Computed values

When Pd3Sn(110) deposited on aluminum arsenide (110) is calculated with r2SCAN+rVV10 with HSE06 band edges (remark: this method failed a lab check: a barrier's change between two metals on one substrate), the barrier height Φ_Bn is 1.23 eV and the barrier height Φ_Bp is 0.746 eV.
When SrPd2(111) deposited on rhombohedral alumina(0001) is calculated with r2SCAN+rVV10 with HSE06 band edges (remark: this method failed a lab check: a barrier's change between two metals on one substrate), the barrier height Φ_Bn is 3.07 eV and the barrier height Φ_Bp is 5.13 eV.
We ran r2SCAN+rVV10 with HSE06 band edges on copper dialuminide (101) deposited on Ba5Sb4(001) (remark: this method failed a lab check: a barrier's change between two metals on one substrate) and found that its barrier height Φ_Bn is 0.334 eV and its barrier height Φ_Bp is 0.380 eV.
When the Hf5Al3N(10-11)/SrAs(10-10) interface is calculated with r2SCAN+rVV10, the shortest film–substrate distance is 2.59 angstrom and the interfacial dipole energy is 0.889 eV.